First-principles data

MgS(100)/Ba2ZnN2(001) junction by r2SCAN+rVV10 with HSE06 band edges => barrier height for holes going from MgS to Ba2ZnN2 -2.63 eV, barrier height for electrons going from Ba2ZnN2 to MgS 0.02 eV
Bi2Se3(0001)/SrO2(001) junction by r2SCAN+rVV10 with HSE06 band edges => barrier height for holes going from Bi2Se3 to SrO2 0.19 eV
InGaP2(001) [zincblende (100)]/La2O2S(01-11) junction by r2SCAN+rVV10 with HSE06 band edges => barrier height for holes going from InGaP2 to La2O2S 1.89 eV, barrier height for electrons going from La2O2S to InGaP2 -0.41 eV
P21/c HfO2(10-1) on P41212 SiO2(100) by r2SCAN+rVV10 with HSE06 band edges => barrier height for holes going from HfO2 to SiO2 0.20 eV, barrier height for electrons going from SiO2 to HfO2 -1.69 eV
AlGaAs2(100) [zincblende (110)]/HfS2(0001) junction by r2SCAN+rVV10 with HSE06 band edges => barrier height for holes going from AlGaAs2 to HfS2 1.18 eV, barrier height for electrons going from HfS2 to AlGaAs2 1.09 eV
ZnSe(100)/KMgF3(100) junction by r2SCAN+rVV10 with HSE06 band edges => barrier height for holes going from ZnSe to KMgF3 3.95 eV, barrier height for electrons going from KMgF3 to ZnSe -3.51 eV
CdCN2(01-12)/Ca2GeO4(100) junction by r2SCAN+rVV10 with HSE06 band edges => barrier height for holes going from CdCN2 to Ca2GeO4 1.87 eV, barrier height for electrons going from Ca2GeO4 to CdCN2 0.02 eV
SrN2O6(111)/La4Ti3O12(01-12) junction by r2SCAN+rVV10 with HSE06 band edges => barrier height for holes going from SrN2O6 to La4Ti3O12 -2.83 eV, barrier height for electrons going from La4Ti3O12 to SrN2O6 -1.55 eV
CaZn2As2(0001)/BaS3(100) junction by r2SCAN+rVV10 with HSE06 band edges => barrier height for holes going from CaZn2As2 to BaS3 1.75 eV, barrier height for electrons going from BaS3 to CaZn2As2 0.51 eV
F-43m ZnTe(100) on I-42d MgSiAs2(101) by r2SCAN+rVV10 with HSE06 band edges => barrier height for holes going from ZnTe to MgSiAs2 -0.02 eV, barrier height for electrons going from MgSiAs2 to ZnTe 0.26 eV
hexagonal BN(0001)/Nd2O3(0001) junction by r2SCAN+rVV10 with HSE06 band edges (remark: 4f levels left out) => barrier height for holes going from BN to Nd2O3 -0.14 eV, barrier height for electrons going from Nd2O3 to BN 0.11 eV
F-43m GaAs(110) on P213 ZrOS(110) by r2SCAN+rVV10 with HSE06 band edges => barrier height for holes going from GaAs to ZrOS 2.02 eV, barrier height for electrons going from ZrOS to GaAs -0.15 eV
hexagonal Si3N4(10-10)/BaSrTi2O6(100) [perovskite (110)] junction by r2SCAN+rVV10 with HSE06 band edges => barrier height for holes going from Si3N4 to BaSrTi2O6 1.29 eV, barrier height for electrons going from BaSrTi2O6 to Si3N4 3.78 eV
cubic ZnS(110)/ZnSiAs2(110) junction by r2SCAN+rVV10 with dielectric-dependent hybrid r2SCAN band edges (remark: not checked against measurements) => barrier height for holes going from ZnS to ZnSiAs2 -1.77 eV, barrier height for electrons going from ZnSiAs2 to ZnS 0.41 eV
Fm-3m HfO2(110) on Pna21 ZnGeN2(010) by r2SCAN+rVV10 with HSE06 band edges => barrier height for holes going from HfO2 to ZnGeN2 -1.73 eV, barrier height for electrons going from ZnGeN2 to HfO2 0.44 eV
AlInAs2(001) [zincblende (100)]/NiO(100) junction by r2SCAN+rVV10 with HSE06 band edges => barrier height for holes going from AlInAs2 to NiO 1.49 eV, barrier height for electrons going from NiO to AlInAs2 -1.74 eV
KLuS2(10-14)/TeO3(01-12) junction by r2SCAN+rVV10 with HSE06 band edges => barrier height for holes going from KLuS2 to TeO3 1.75 eV, barrier height for electrons going from TeO3 to KLuS2 1.88 eV
Si3Ge(112) [diamond structure (110)]/CuBr(110) junction by r2SCAN+rVV10 with dielectric-dependent hybrid r2SCAN band edges (remark: this method missed its lab check) => barrier height for holes going from Si3Ge to CuBr 0.91 eV, barrier height for electrons going from CuBr to Si3Ge -0.97 eV
SrBi2O4(100)/SiO2(100) [P41212] junction by r2SCAN+rVV10 with HSE06 band edges => barrier height for holes going from SrBi2O4 to SiO2 2.84 eV, barrier height for electrons going from SiO2 to SrBi2O4 -1.18 eV
AlF3(0001)/CdAs2(100) junction by r2SCAN+rVV10 with HSE06 band edges => barrier height for holes going from AlF3 to CdAs2 -7.05 eV, barrier height for electrons going from CdAs2 to AlF3 2.79 eV
F-43m InP(110) on P-4m2 InGaP2(112) [zincblende (110)], fit 2 by HSE06 (remark: not checked against measurements) => barrier height for holes going from InP to InGaP2 0.04 eV, barrier height for electrons going from InGaP2 to InP -0.36 eV
CuGaSe2(101)/SrBi2Ta2O9(110) junction by r2SCAN+rVV10 with HSE06 band edges => barrier height for holes going from CuGaSe2 to SrBi2Ta2O9 2.16 eV, barrier height for electrons going from SrBi2Ta2O9 to CuGaSe2 -0.22 eV
BiOBr(001)/MgF2(110) junction by r2SCAN+rVV10 with HSE06 band edges => barrier height for holes going from BiOBr to MgF2 3.33 eV
Mg3P2(110)/CoCr2O4(110) junction by r2SCAN+rVV10 with HSE06 band edges => barrier height for holes going from Mg3P2 to CoCr2O4 0.79 eV, barrier height for electrons going from CoCr2O4 to Mg3P2 -0.83 eV